First-principles data

At the PBEsol level, Al2Y4O [I4/mmm] (remark: without LO-TO splitting) shows a highest zone-center phonon of 457 cm⁻¹.
At the r2SCAN level, HfSi3C4 [P-4m2] (on the lattice of TiSi3C4) (remark: without LO-TO splitting) shows a highest zone-center phonon of 914 cm⁻¹.
At the HSE06 level, K2MnCl4Br2 [I4/mmm] (-1.2% biaxial strain in the (001) plane) (remark: without LO-TO splitting) shows a highest zone-center phonon of 361 cm⁻¹.
According to PBEsol, AlFe6Ge [P4/mmm] (remark: without LO-TO splitting) has a highest zone-center phonon of 362 cm⁻¹.